Fe2CoNi in Pmmm, +3% biaxial strain in the (100) plane, other dimensions held by DFT-PBE → density of states within about 0.2 eV of the Fermi level 0.996 states/eV per atom, mean Fermi velocity 2.946 10⁵ m/s, spin polarisation near the Fermi level -63.64 %, largest spin moment on one atom 2.647 μB
A15 Nb3Si in Pm-3n by DFT-PBE → density of states within about 0.2 eV of the Fermi level 1.348 states/eV per atom